Computed values

The reaction O-H* + SiMe3(NMe2) → O-SiMe3* + HNMe2 (SiMe3(NMe2) = (dimethylamino)trimethylsilane) on amorphous InGaZnO4 with 6.9 OH per nm² (1.16 nm² cell) was studied in r2SCAN+rVV10 (remark: one patch of a glass that a learned potential made; the slab has a lower form), where its length of the new Si-O bond in the product equals 1.67 Å.
B on Si's site next to Ga on Si's site in α-quartz SiO2 in P3221 (charge -1, spin 1/2, about C1 symmetry, nucleus: O with 1 B at 1.44 Å and 1 Si at 1.60 Å, 2.3 Å from the atom with the most spin) was studied in DD-PBE0 on HSE06 geometries, where its isotropic ¹⁷O hyperfine coupling a equals -18.9 MHz, its axial ¹⁷O hyperfine coupling b (A∥ = a + 2b) equals -8.70 MHz, its quadrupole coupling eQVzz/h of ¹⁷O equals -6.17 MHz and its net spin on the atom (in its Voronoi cell) equals 0.044 electrons.